AlB4O6N in F-43m, no. 216 by AFQMC on the volume (against r2SCAN) → correction by AFQMC to the volume -0.1 %
RbAlF4 in P4/mmm by AFQMC on the volume (against r2SCAN+rVV10) → correction by AFQMC to the volume 2.1 %
half-Heusler LiMgP in F-43m by AFQMC on the volume (against r2SCAN) → correction by AFQMC to the volume -0.9 %
K2NiF4-type Ca2GeO4 in I4/mmm by AFQMC on the volume (against r2SCAN) → correction by AFQMC to the volume 0.5 %
KBa2IO6 in Fm-3m, no. 225 by AFQMC on the volume (against r2SCAN) → correction by AFQMC to the volume -1.8 %